Computed values

Compound & Space group & Theory & net spin moment [μ_B/atom] \\
\hline
tetragonal manganese iridium gallium germanide (MnIr$_{4}$Ga$_{6}$Ge$_{2}$) & I4$_{1}$22, tetragonal & r2SCAN & 0.00 \\
Li2SrSiTe4 & I-42m & HSE06+D3 & 0.00 \\